Computed values

free-standing 2H-WSe2 monolayer containing Ru_W beside V_Se / r2SCAN+rVV10 (remark: such values missed their lab check) / transition level ε(0/+1) measured from the VBM 0.07 eV / transition level ε(0/+1) measured down from the CBM 1.63 eV / (+1/0) charge transition level relative to the vacuum level -5.27 eV / transition level ε(−1/0) measured from the VBM 1.52 eV / transition level ε(−1/0) measured down from the CBM 0.18 eV / (0/-1) charge transition level relative to the vacuum level -3.82 eV
beta-Si3N4, H_{i} defect, net spin 0 μB at charge +1 and 1 μB at charge 0, in a metastable form at charge 0 / HISS (remark: one charge is never the lowest (negative U); this method missed its lab check) / transition level ε(0/+1) measured from the VBM 5.92 eV / transition level ε(0/+1) measured down from the CBM 0.70 eV
interstitial oxygen in amorphous indium gallium zinc oxide (In:Ga:Zn = 3:1:2), at a site where it rests at charge 0 as a peroxide ion, with O bonded to Ga at 1.89 Å, In at 2.25 Å, and O bonded to In at 2.29 Å, In at 2.31 Å / r²SCAN (remark: a learned potential made the glass; not checked against measurements, and a related check on crystals missed; one site in one model) / transition level ε(−2/0) measured from the VBM 0.50 eV
ordered Ge0.25Si0.75 (space group P-4m2), Ta_{Si} defect, an ordered alloy, on the 2g site with 2 Si + 2 Ge neighbours at a mean 2.38 Å / r2SCAN with HSE06 band edges (remark: spin-orbit coupling matters here, and is left out; less sure for a partly filled d or f shell; this method missed its lab check) / transition level ε(0/+1) measured from the VBM 0.36 eV / transition level ε(0/+1) measured down from the CBM 0.57 eV / transition level ε(−1/0) measured from the VBM 0.70 eV / transition level ε(−1/0) measured down from the CBM 0.22 eV
3C-SiC (space group F-43m), Nb_{C} defect / DD-RSH-CAM (remark: a less sure level; less sure for a partly filled d or f shell; a charge may not be stable) / transition level ε(+2/+3) measured from the VBM 0.72 eV / transition level ε(+2/+3) measured down from the CBM 1.73 eV / transition level ε(+1/+2) measured from the VBM 0.86 eV / transition level ε(+1/+2) measured down from the CBM 1.58 eV
B-Ta2O5 (space group C2/c), B on Ta's site / r2SCAN with HSE06 band edges (remark: a charge may not be stable; the carriers may be the host's own; the host's gap is unsure; the carriers probably lie mostly on the host's atoms) / transition level ε(+3/+4) measured from the VBM 0.20 eV / transition level ε(+3/+4) measured down from the CBM 4.54 eV
zinc-blende GaAs, substitutional vanadium impurity at the Ga site / DD-RSH-CAM (remark: spin-orbit coupling matters here, and is left out; less sure for a partly filled d or f shell; this method missed its lab check) / transition level ε(−1/0) measured from the VBM 1.17 eV / transition level ε(−1/0) measured down from the CBM 0.40 eV
vanadium on Zr's site in free-standing monolayer 1T-ZrSe2 / r2SCAN+rVV10 (remark: depends on the cell's size; the carrier is lower when delocalised; such values missed their lab check) / transition level ε(+1/+2) measured from the VBM -0.66 eV / transition level ε(+1/+2) measured down from the CBM 1.50 eV / (+2/+1) charge transition level relative to the vacuum level -6.65 eV / transition level ε(0/+1) measured from the VBM -0.25 eV / transition level ε(0/+1) measured down from the CBM 1.09 eV / (+1/0) charge transition level relative to the vacuum level -6.24 eV
ordered Hf0.5Zr0.5O2 (space group Cmmm), Co_{Zr} defect / r2SCAN with HSE06 band edges (remark: less sure for a partly filled d or f shell; the host's gap may be too narrow; this method missed its lab check) / transition level ε(−1/0) measured from the VBM 1.37 eV / transition level ε(−1/0) measured down from the CBM 3.93 eV / transition level ε(−2/−1) measured from the VBM 2.08 eV / transition level ε(−2/−1) measured down from the CBM 3.22 eV
an adatom of Mo on the S face on free-standing monolayer MoSSe (Janus 2H) / rev-vdW-DF2 (remark: the same atoms are lower as another defect; such values missed their lab check) / transition level ε(0/+1) measured from the VBM 0.86 eV / transition level ε(0/+1) measured down from the CBM 0.76 eV / (+1/0) charge transition level relative to the vacuum level -5.01 eV / transition level ε(−1/0) measured from the VBM 1.64 eV / transition level ε(−1/0) measured down from the CBM -0.03 eV / (0/-1) charge transition level relative to the vacuum level -4.22 eV
Sn-site Bi in free-standing 1T-SnSe2 single layer / r2SCAN+rVV10 (remark: such values missed their lab check) / transition level ε(−1/0) measured from the VBM 0.54 eV / transition level ε(−1/0) measured down from the CBM 0.56 eV / (0/-1) charge transition level relative to the vacuum level -5.80 eV
Si2N2O (space group Cmc2_1), V_{N}–O_{N} center, in its lowest form at each charge / HSE06 (remark: its two charges lie on unlike sites or axes; not checked against measurements) / transition level ε(−2/−1) measured from the VBM 5.49 eV / pressure coefficient of the (-1/-2) transition level relative to the valence band maximum 18 meV/GPa / shift per unit pressure of the (-1/-2) trap depth measured from the conduction band edge, E_C − E_T 40 meV/GPa
interstitial hydrogen within the layer of free-standing single-layer 1T-ZrS2 / dielectric-dependent range-separated hybrid r2SCAN (remark: the same atoms are lower as another defect; such values missed their lab check) / transition level ε(−1/+1) measured from the VBM 1.71 eV / transition level ε(−1/+1) measured down from the CBM 1.15 eV / (+1/-1) charge transition level relative to the vacuum level -5.80 eV
cubic diamond (C), Sc_{C} defect / G₀W₀@r2SCAN + r2SCAN relaxation energies (remark: less sure for a partly filled d or f shell; a charge may not be stable; an unsure finite-size correction; the host's gap may be too narrow; a doubtful quasiparticle; not converged with the cell's size; not checked against measurements) / transition level ε(+1/+2) measured from the VBM 0.27 eV
monoclinic HfO2 (space group P21/c), vanadium (V, which isn't a vacancy) on Hf's site, net spin 1 μB at charge 0 and 2 μB at charge -1 / HISS (remark: this method missed its lab check) / transition level ε(−1/0) measured from the VBM 2.59 eV / transition level ε(−1/0) measured down from the CBM 3.98 eV
diamond cubic Si, Au_{i} defect, net spin 1 μB at charge 0 and 0 μB at charge -1, in a metastable form at charge -1 / r²SCAN (remark: one charge is never the lowest (negative U); one charge would lose its carrier to a band; this method missed its lab check) / transition level ε(−1/0) measured from the VBM 0.78 eV / transition level ε(−1/0) measured down from the CBM -0.01 eV
Te-substitutional Br in freestanding ML 2H-MoTe2 / r2SCAN+rVV10 with spin–orbit coupling (remark: such values missed their lab check) / transition level ε(0/+1) measured from the VBM 0.63 eV / transition level ε(0/+1) measured down from the CBM 0.41 eV / (+1/0) charge transition level relative to the vacuum level -4.31 eV / transition level ε(−1/0) measured from the VBM 1.17 eV / transition level ε(−1/0) measured down from the CBM -0.14 eV / (0/-1) charge transition level relative to the vacuum level -3.77 eV
monoclinic ZrO2 (space group P21/c), Re on Zr's site, net spin 2 μB at charge -1 and 1 μB at charge -2, in a metastable form at charge -2 / r²SCAN (remark: one charge is never the lowest (negative U); one charge would lose its carrier to a band; this method missed its lab check) / transition level ε(−2/−1) measured from the VBM 4.23 eV / transition level ε(−2/−1) measured down from the CBM -0.08 eV
tausonite (SrTiO3), Zn_{i} defect / HSE06 + a hydrogenic model with r2SCAN's band mass (remark: a lower state may be missing; the host's gap is unsure; this method missed its lab check) / transition level ε(+1/+2) measured from the VBM 3.33 eV / transition level ε(+1/+2) measured down from the CBM 0.00 eV / transition level ε(0/+1) measured from the VBM 3.33 eV / transition level ε(0/+1) measured down from the CBM 0.00 eV
hexagonal BN, P_{N} defect / r2SCAN+rVV10 with HSE06 band edges (remark: a charge may not be stable; may be too deep; the host's gap may be too narrow) / transition level ε(−2/−1) measured from the VBM 5.49 eV / transition level ε(−2/−1) measured down from the CBM 0.02 eV
MgAl2O4 spinel, C_{O} defect / G₀W₀@r2SCAN + r2SCAN relaxation energies (remark: an unsure finite-size correction; the host's gap may be too narrow; not converged with the cell's size; not checked against measurements) / transition level ε(+3/+4) measured from the VBM 2.83 eV
α-quartz SiO2, H_{i} defect / r2SCAN with HSE06 band edges (remark: the host's gap may be too narrow) / transition level ε(−1/+1) measured from the VBM 5.10 eV / transition level ε(−1/+1) measured down from the CBM 2.70 eV
Al7BN8 (space group Cm), Mo_{Al} defect, an ordered alloy, on the 4b site with 4 N neighbours at a mean 1.90 Å / r2SCAN with HSE06 band edges (remark: less sure for a partly filled d or f shell; the host's gap may be too narrow) / transition level ε(−2/−1) measured from the VBM 4.21 eV / transition level ε(−2/−1) measured down from the CBM 0.88 eV
cubic Sc2O3 (space group Ia-3), B on Sc's site, on the 24d site with 6 O neighbours at a mean 2.12 Å / HSE06 (remark: the host's gap may be too narrow) / transition level ε(−2/0) measured from the VBM 5.12 eV / transition level ε(−2/0) measured down from the CBM 0.59 eV
LiNbO3-type LiTaO3, Hf_{Ta} defect / r2SCAN with HSE06 band edges + a polaron self-interaction correction (remark: spin-orbit coupling matters here, and is left out; less sure for a partly filled d or f shell; the host's gap is unsure; this method missed its lab check) / transition level ε(−1/0) measured from the VBM 1.08 eV / transition level ε(−1/0) measured down from the CBM 4.35 eV
As2Se3 (space group C2/m), Hf_{As} defect, on the 4i site with 6 Se neighbours at a mean 2.68 Å / HSE06 (remark: spin-orbit coupling matters here, and is left out; less sure for a partly filled d or f shell; this method missed its lab check) / transition level ε(−1/+1) measured from the VBM 0.82 eV / transition level ε(−1/+1) measured down from the CBM 0.20 eV
zinc-blende AlSb, W_{Al} defect / DD-RSH-CAM (remark: spin-orbit coupling matters here, and is left out; less sure for a partly filled d or f shell) / transition level ε(0/+1) measured from the VBM 0.76 eV / transition level ε(0/+1) measured down from the CBM 1.03 eV / transition level ε(−1/0) measured from the VBM 1.17 eV / transition level ε(−1/0) measured down from the CBM 0.62 eV
an adatom of Au on free-standing monolayer 2H-WS2 / r2SCAN+rVV10 (remark: such values missed their lab check) / transition level ε(0/+1) measured from the VBM 0.27 eV / transition level ε(0/+1) measured down from the CBM 1.70 eV / (+1/0) charge transition level relative to the vacuum level -5.68 eV / transition level ε(−1/0) measured from the VBM 1.93 eV / transition level ε(−1/0) measured down from the CBM 0.04 eV / (0/-1) charge transition level relative to the vacuum level -4.02 eV
ceria (CeO2), Y_{Ce} defect / HSE06 (remark: r2SCAN misplaces the host's 4f levels; the host's gap may be too narrow; not checked against measurements) / transition level ε(+2/+3) measured from the VBM 0.37 eV / transition level ε(+2/+3) measured down from the CBM 3.26 eV / transition level ε(+1/+2) measured from the VBM 1.05 eV / transition level ε(+1/+2) measured down from the CBM 2.58 eV / transition level ε(−1/+1) measured from the VBM 1.17 eV / transition level ε(−1/+1) measured down from the CBM 2.46 eV
a-In-Zn-O (In:Zn = 5:1) containing an O_i defect, at a site where it rests at charge 0 as a peroxide ion, with O bonded to Zn at 1.98 Å, Zn at 2.05 Å, In at 2.22 Å, and O bonded to Zn at 2.01 Å, In at 2.42 Å, In at 2.44 Å / r²SCAN (remark: a learned potential made the glass; not checked against measurements, and a related check on crystals missed; one site in one model; includes a lasting rearrangement of the glass) / transition level ε(−2/0) measured from the VBM 0.52 eV
YAG (Y3Al5O12) (space group Ia-3d), Ru on Y's site / HSE06 (remark: less sure for a partly filled d or f shell; a charge may not be stable; the carriers may be the host's own; the host's gap may be too narrow) / transition level ε(−3/−2) measured from the VBM 6.09 eV / transition level ε(−3/−2) measured down from the CBM 0.21 eV
Hf-site Cr in free-standing 1T-HfS2 single layer / HSE06 (remark: a shallow level, mostly set by the cell's size; depends on the cell's size; one charge is never the lowest in HSE06 (negative U); such values missed their lab check) / transition level ε(−1/0) measured from the VBM 0.26 eV / transition level ε(−1/0) measured down from the CBM 1.92 eV / (0/-1) charge transition level relative to the vacuum level -6.79 eV